Calculated properties

LaSeO3F(0 1 0) (space group No. 11), film thickness 3.7 Å
functional: SevenNet-0 (machine-learned potential)
E_surf: 0.4 J/m2